Calculated properties

crystal, symmetry, case, theory, remark, result
"amorphous mixed oxide of indium, gallium and zinc in the atomic proportions 5:1:3", -, "O atom (neighbours Ga at 1.82 Å (which has 4 O), In at 2.18 Å (6 O), In at 2.21 Å (6 O); 2.76 Å from the defect) at an O vacancy (charge 0; the missing O was bonded to 2 In and 1 Zn; nearest metals In at 1.4 Å, In at 2.1 Å, Zn at 2.2 Å, In at 3.2 Å and Zn at 3.3 Å)", DFT-r2SCAN, not checked against measurements; a learned potential made the glass; with the core hole its sign may differ, "ΔE_B(O 1s, initial state) with respect to the pristine-film O average 0.15 eV; initial-state O 1s core-level shift (CLS) from the same atom's binding energy in the pristine structure 0.31 eV"
third intermediate in the aqueous cleavage of the Si-N bond of Si(NH2)2F-NHSiH3 (a cluster model of silicon nitride) by F⁻, -, "2 further explicit waters, etchant at 1 mol/L, associative path; at this point: adduct", B3LYP-D4/C-PCM, -, silicon–nitrogen separation along the bond to the leaving group 1.805 Å; Si–O distance to the incoming group 1.768 Å; angle between the newly formed bond and the leaving-group bond 91 deg
gaseous Ni(CO)(PF3), -, name: carbonyl(trifluorophosphine)nickel, ωB97X-D3(BJ), -, Ni partial atomic charge (Hirshfeld) -0.03 e; Hirshfeld charge of the carbonyl ligand -0.01 e; Hirshfeld charge on the PF3 ligand 0.05 e
amorphous In-Ga oxide (In:Ga = 1:1), -, "Ga atom (bonded to 4 O at 1.84 to 1.91 Å), defect-free, quenched sample 2", r2SCAN with semicore states, such values missed their lab check; a learned potential made the glass, C_Q(⁷¹Ga) 13.8 MHz
HfSi2 (hafnium disilicide), Cmcm, "slip on (010) with slip vector [10-1], cut between planes with d = 1.55 Å, axes chosen so that b > a > c", DFT-r2SCAN, not checked against measurements, "γ_us (normal and lateral relaxation) 1490 mJ/m²; u_max/u_slip on the γ-line, relaxed both normal to the plane and sideways 0.25"
substrate-free film of 10 cation layers cut parallel to (0001) from a wurtzite-type GaN crystal (P63mc), -, "2×2 surface unit cell (35 Å²) with 3 each of OH⁻ and H⁺ adsorbed on the positive and negative sides, respectively", r2SCAN+rVV10, not checked against measurements, "surface stress σ_s parallel to the 6.37 Å side of the cell (+ tensile, − compressive) 0.20 N/m; surface stress f_⊥ (perpendicular to the 6.37 Å cell edge, positive for tension) 0.93 N/m; absolute off-diagonal component of the surface stress tensor, with one axis along the 6.37 Å cell edge 0.79 N/m"
beta-silicon nitride, P63/m, "Si_{N}, charge +1, C3 symmetry, atom: the defect's Si, with 1 N and 3 Si as neighbours", HSE06 at r2SCAN's lattice, -, Einstein wavenumber ν̃_E in the stiffest direction with the remaining atoms held fixed 555 1/cm
gas-phase reaction SiCl3(OPh) → SiCl3 + OPh, -, -, PBE0-D3(BJ), not checked against measurements, "enthalpy of bond dissociation at 298 K 385.7 kJ/mol; reaction entropy ΔS_r (298 K, 1 bar) 188 J/(mol K)"
hexacoordinate site on the (100) face of ScF3, -, "reaction Sc(acac)* + 2 F* → Sc vacancy + ScF2(acac)(g) at a top Sc atom (originally bonded to 6 F), surface unit cell of 1.62 nm²", rev-vdW-DF2//r2SCAN+rVV10, not checked against measurements; includes a rearrangement of the surface; the vacancy's form may be peculiar to r2SCAN+rVV10, energy to desorb the etch product 4.26 eV
CH3CH2CH2N(CH3)CH3 adsorbed on the Al-terminated θ-CuAl2(001) surface, -, -, rev-vdW-DF2, this method missed its lab check, adsorption energy (negative values indicate binding) -1.05 eV; formation energy w.r.t. CH4(g) + NH3(g) + H2(g) 2.79 eV
*MoO2I2 + *H → *MoO2I + *HI on Mo(321), -, -, RPBE//rev-vdW-DF2, this method puts whole depositions too far uphill, reaction energy with each species adsorbed separately 2.22 eV
Y2BiO2, I4/mmm, crystal structure from r2SCAN, r2SCAN + Boltzmann transport with a constant mean free path, "this method missed its lab check; may not be converged; so anisotropic that a polycrystal's value can lie far from the mean; numerically unsure, as it hardly conducts in one direction", Hall carrier concentration n_H at 295 K (from the magnitude of the mean R_H) 2.25 ×10²² cm⁻³
gas-phase reaction PH2(iBu) → PH3 + Me2C=CH2, -, -, ωB97M-V//PBE0-D3(BJ), not checked against measurements, "ΔH_rxn at 298 K 78.2 kJ/mol; Δ_rG (298 K, 1 bar) 34 kJ/mol; Δ_rG (500 K, 1 bar) 3 kJ/mol; Δ_rG (700 K, 1 bar) -27 kJ/mol"
the aqueous oxidation of the Ge-H bond of Ge(SiH3)2F-H (a cluster model of SiGe) by peracetic acid, -, "3 further explicit waters, etchant at 1 mol/L, multistep oxidation", r2SCAN-D4/SMD//B3LYP-D4, "this method missed its lab check; the change with temperature is unreliable; B3LYP-D4 and ωB97M-V disagree, so the saddle may be misplaced; ωB97M-V's barriers for Ge and SiGe are far above those from measured etch rates", per-bond log10 TST rate (rate in s⁻¹) for 1 M etchant at T = 80 °C 2.5
OH on Se's site in free-standing monolayer PdSe2 (pentagonal), -, -, DFT-HSE06, "such sites, shapes and spins missed their lab check", "M_tot (spin only, q = +1) 0.0 μB; M_tot (spin only, q = 0) 1 μB; M_tot (spin only, q = -1) 0.0 μB"
Si (silicon), -, "Se_{Si}, defects of charge +2 at 1 × 10²⁰ cm⁻³, no scattering by free electrons or holes", r2SCAN + T-matrix and Boltzmann transport, this method missed its lab check on dopants that give free carriers, average inverse phonon lifetime due to defects at 1 THz 0.12 ns⁻¹; average inverse phonon lifetime due to defects at 1.5 THz 0.75 ns⁻¹; average inverse phonon lifetime due to defects at 2 THz 3.3 ns⁻¹; average inverse phonon lifetime due to defects at 3 THz 77 ns⁻¹; average inverse phonon lifetime due to defects at 4 THz 110 ns⁻¹; average inverse phonon lifetime due to defects at 6 THz 77 ns⁻¹